Computed values

Crystal  Space group  Theory  Remark  Energy of mixing from PbS and PbTe in the Fm-3m structure [meV/atom]
Pb4Te3S  Pm-3m, cubic  DFT (PBE)  doubtful: the cell and its end members may not have kept one structure  58.37